Calculated properties

Task: estimate the GGA-PBEsol result for Li (Im-3m).
Answer: bulk modulus 14 GPa
As measured, Li (Im-3m) has a bulk modulus of 11.6 GPa (bcc, 298 K).